First-principles data

| compound | space group | functional | remark | theoretical band gap [eV] |
|---|---|---|---|---|
| TbFeGe2 | P21/m | r2SCAN | 4f levels left out | 0.00 |
| double perovskite La2ZnPtO6 | - | HSE06 | - | 3.35 |